Simulation summary

| compound | symmetry | case | method | remark | result |
|---|---|---|---|---|---|
| O interstitial in amorphous Ga<sub>2</sub>O<sub>3</sub> | - | site whose q = 0 relaxed structure is a peroxide, Ga–O distances 1.97 and 1.98 Å to one O and 1.94 and 1.95 Å to its partner, n-type limit with E<sub>F</sub> at the CBM, ½O<sub>2</sub> reservoir | DFT (r2SCAN) | a learned potential made the glass; not checked against measurements, and a related check on crystals missed; one site in one model; includes a lasting rearrangement of the glass | formation energy (charge -2) -2.12 eV |
| Ir at the coincidence interface of Cu(111) with N-terminated TiN(111) | - | one solute atom per 0.66 nm², matched at 4:3 surface cells, rotated by 30°, TiN strained by -2.4% and -2.4% | DFT (r2SCAN) | not checked against measurements; an idealized interface, with no sites tried inside the TiN | free-surface segregation energy from a substitutional site in bulk Cu (negative if bound) (solute on the Cu fracture surface) 0.16 eV |
| an extra W atom in amorphous SiO2 of ordinary density, built by bond switching | - | charge +3, mean over cells' lowest sites | DFT (r2SCAN) | this method missed its lab check; the glass is a bond-switching model | distance from W to its nearest atom 2.04 Å |
| Pd in place of one Si atom 2.1 Å below the Ru/Si-terminated CsCl-type RuSi(110) surface | - | - | BEEF-vdW on rescaled rev-vdW-DF2 geometries | the same calculation in rev-vdW-DF2 missed its lab check on pure metals | substitution energy (Pd taken from solid Pd, Si returned to solid Si) 2.22 eV; segregation energy (from the like site 4.2 Å deep, negative if this site is favored) -0.08 eV |
| a-In–Ga–Zn–O with cation ratio In:Ga:Zn = 3:2:1 | - | O atom (bonded to 3 In and 1 Ga; 2.75 Å from the defect) at interstitial H (charge -1; as H on metal; nearest metals Ga at 1.6 Å, Ga at 2.9 Å, In at 3.0 Å, Zn at 3.5 Å and Ga at 3.5 Å) | DFT (r2SCAN) | not checked against measurements; a learned potential made the glass; usually not the lowest form at this charge; without the cell's charged background, about 0.2 eV higher per unit of positive charge; with the core hole its sign may differ | initial-state O 1s binding-energy shift (relative to its element's mean in the defect-free film) -0.23 eV; initial-state O 1s binding-energy shift (relative to the same atom without the defect) -0.41 eV |
| regular Si-O bond near the interface of nitrided SiO<sub>2</sub> on the Si(001) surface | - | 0.9 Å into the amorphous SiO2 from interface 1, total charge 0, reaction: among the atoms of Si-O + H2O, a step that breaks O-H and forms Si-O and O-H | r2SCAN+rVV10 + transition-state theory with a kT/h prefactor | one path at one site in one model; a more direct path may be much lower; a higher saddle may be missing; the reactants have a lower arrangement; not checked against measurements | log10 of the zero-point-corrected forward rate per second (at 125 °C) -11.9; log10 of the zero-point-corrected forward rate per second (at 400 °C) -1.5 |
| Si | Fd-3m | Mo substituting for Si at the interstitial-type Frank partial, Burgers vector 1/3⟨111⟩, line along ⟨110⟩, fault plane (111), core structure: 5/7 ring, with every atom fourfold, one defect per 15.4 Å of line | DFT (r2SCAN) | - | distance from Mo to its nearest atom (in the bulk, charge 0) 2.45 Å; Löwdin charge of Mo (in the bulk, charge 0) 0.42 e; Hirshfeld moment of Mo (in the bulk, charge 0) 1.62 μB; relaxation volume (in the bulk, charge 0) 5.9 Å³ |
| a-In–Ga–Zn–O with cation ratio In:Ga:Zn = 2:3:1 | - | Ga atom (neighbours O at 1.78, 1.81 and 1.90 Å; H at 1.67 Å; nearest metal Ga at 3.09 Å; 1.67 Å from the defect) at an O vacancy holding one H (charge +1; as H on metal; the missing O was bonded to 2 In and 1 Ga; nearest metals Ga at 1.9 Å, In at 1.9 Å, In at 2.5 Å, Ga at 2.9 Å and Zn at 3.0 Å) | DFT (r2SCAN) | such values missed their lab check; a learned potential made the glass; the sign means little, as η is near 1 | quadrupole coupling C_Q of ⁷¹Ga -25.3 MHz; field-gradient asymmetry η 0.92 |
| gas-phase oxidative addition NbCp(CO)3 + SiH2Cl2 → NbH(SiHCl2)Cp(CO)3 | - | - | r2SCAN-D4//ωB97X-D3(BJ) | the same calculation in ωB97M-V missed its lab check on activation energies | transition-state enthalpy at 298 K (relative to the separated reactants, singlet path, step 2 of 2) -99.1 kJ/mol |
| heavily magnesium-doped 4H-SiC (P6_3mc) with 1.56% silicon-site substitution (7.6×10²⁰ cm⁻³) | - | uncharged dopants in a regular array, each on a quasi-cubic site next to 4 carbon atoms, r2SCAN lattice as before doping, 3m symmetry at the dopant, SOC ignored | DFT (r2SCAN) | not checked against measurements; another form is close in energy, and other methods may prefer it | shift on doping of the lowest level into which the conduction band edge splits (minority spin) 0.013 eV; spectral weight of the lowest level into which the conduction band edge splits (minority spin) 65 %; shift on doping of the second-lowest level into which the conduction band edge splits (minority spin) 0.090 eV; spectral weight of the second-lowest level into which the conduction band edge splits (minority spin) 32 % |
| W | Im-3m | ordered alloy with Ti substituting for 1 of 16 W atoms, uncharged W<sub>15</sub>Ti ordered cell, symmetry Pm-3m | DFT-PBEsol | - | mean lattice constant a (of the host's cell) 3.150 Å |
| amorphous Ga-Zn oxide (Ga:Zn = 5:1) | - | O atom (bonded to 3 Ga; 3.52 Å from the defect) at an O vacancy holding two H (charge 0; as two H on metals; the missing O was bonded to 3 Ga; nearest metals Ga at 1.7 Å, Ga at 1.9 Å, Ga at 2.1 Å, Zn at 2.9 Å and Ga at 3.0 Å) | DFT (r2SCAN) | not checked against measurements; a learned potential made the glass; with the core hole its sign may differ | initial-state O 1s binding-energy shift (relative to its element's mean in the defect-free film) -0.32 eV; initial-state O 1s binding-energy shift (relative to the same atom without the defect) 0.03 eV |